DFT results

According to r²SCAN+rVV10, hexagonal U3PaSb5 (space group P63/mcm) has a formation enthalpy of -0.6 eV atom⁻¹.
At the r²SCAN+rVV10 level, PdS2Cl6 (space group P-1) shows a formation enthalpy of -0.5 eV atom⁻¹.
At the r²SCAN+rVV10 level, tetragonal U2MnN2 (space group I4/mmm) shows a formation enthalpy of -0.9 eV atom⁻¹.
According to r²SCAN+rVV10, tetragonal ZnCsP (space group P4/nmm) has a formation enthalpy of -0.5 eV atom⁻¹.